DFT results

ordered Cd0.5Zn0.5S0.125Te0.875 (P1, #1), neutral Zn vacancy (site 2 of 4), 32-atom simulation cell, with respect to the elemental phases
functional: PET-OMAD-S (machine-learned potential)
defect formation enthalpy ΔHf: 1.91 eV